Computed values

We ran PET-OMat-S (machine-learned potential) on C2 Ga1 Ge1 Ta4 [No. 187] and found that its C$_{44}$ is 137.2 GPa, its isotropic Poisson ratio (VRH) is 0.273, its longitudinal acoustic velocity (polycrystalline average) is 5.113 km s⁻¹, its polycrystalline transverse sound velocity is 2.859 km s⁻¹ and its θ$_D$ from elastic constants is 389.7 K.
We ran PBE0 on F1 Ga1 K2 O2 [No. 164] and found that its calculated E$_g$^dir is 5.811 eV.
We ran PBEsol on Cd1 Hg4 Mg2 Se7 [No. 160] and found that its bulk modulus B is 50 GPa.
When MgHg4S4Se [R3m] is calculated with PBEsol (remark: without LO-TO splitting), the top zone-centre optical mode is 348 cm-1.